Calculations on As on C's site next to interstitial C in C in Fd-3m (charge 0, spin 1/2, about Cs symmetry, nucleus: C with 4 C at 1.50 to 1.56 Å, 2.17 Å from the atom with the most spin, mean of 2 alike) with r2SCAN on HSE06 geometries (remark: its atoms moved far from the named sites; in a test radical the isotropic part was over 25% off the all-electron value) yield a carbon-13 contact hyperfine coupling of 46.1 MHz and a b(¹³C) (where A∥ = a + 2b) of 3.99 MHz.

With hybrid DFT (HSE06), we obtain for the C-C pair (C<sub>Si</sub>–C<sub>Si</sub>) in 3C-carborundum (3C polytype, charge +1, spin 1/2, about Cs symmetry, nucleus: C with 1 C at 1.53 Å and 3 Si at 1.96 to 1.97 Å, 3.15 Å from the atom with the most spin, mean of 2 alike) a carbon-13 contact hyperfine coupling of 6.74 MHz, a b(¹³C) (where A∥ = a + 2b) of 2.81 MHz, a Voronoi spin population of the atom of 0.025 electrons, a PAW-sphere s spin population of the atom of 0.001 electrons and a p contribution to the site's PAW-sphere spin magnetisation of 0.014 electrons.